With DFT (r2SCAN), we obtain for N at the Σ11 (113)[1-10] symmetric tilt grain boundary in fcc Ir (interstitial, 8.16 solute atoms per nm²) a d_min(N-Ir) of 1.90 Å, a Bader charge of the N solute of -0.96 e and a dilation normal to the GB plane relative to the clean GB of 0.41 Å.